Q: What does r2SCAN+rVV10 with HSE06 band edges give for Pr2O2S(0001) (P-3m1) on WS2(0001) (P6_3/mmc) (remark: 4f levels left out)?
A: The valence band discontinuity ΔEv (positive if higher in the film) is -0.15 eV and the conduction band discontinuity ΔEc (positive if higher in the film) is 2.22 eV.

Task: estimate the r2SCAN+rVV10 result for Fd-3m Si(111) on Ibam Ba2ZnAs2(110).
Answer: work per unit area to separate the interface into two free surfaces 1.18 J/m^2, minimum atom–atom distance between film and substrate 2.43 Å and interface dipole 2.70 eV

Task: estimate the r2SCAN+rVV10 result for the 1L TiS3/W(100) interface (remark: the sheet didn't stay whole).
Answer: unrelaxed work of separation W_sep 5.632 J/m^2, interface distance d 1.803 Å, contact work function 4.188 eV and VL shift on addition of the two-dimensional layer 0.700 eV

Q: What does r2SCAN with hybrid band edges give for amorphous Si2Ta2O9 on a Si3Ge substrate (remark: a learned potential made the glass; this method failed its lab check)?
A: The ΔEc (insulator relative to the semiconductor) is 1.018 eV and the ΔEv (hole barrier) is 4.824 eV.